First-principles data

Crystal	Space group	Functional	Result
tetragonal ReMo2Ca2TlO12	I41/a	DFT-r2SCAN	density 5.51 g/cm³; energy above competing phases 40 meV/atom; cohesive energy 5.64 eV/atom
orthorhombic Zn2Pt	Cmmm	r2SCAN+rVV10	density 12.94 g/cm³; energy above competing phases 44 meV/atom; cohesive energy 3.63 eV/atom; states at Fermi level 0.29 per eV per atom